HSE06+D3 run on In4Se3S (P1) (remark: doubtful: it relaxed to a cell whose proportions differ from the given one's by over 8%) finished: ΔE_mix vs. C2/m InSe and C2/m InS = 2.340 meV/atom
RPA@r²SCAN run on In2SeS (P1) finished: ΔE_mix vs. C2/m InSe and C2/m InS = 6.829 meV/atom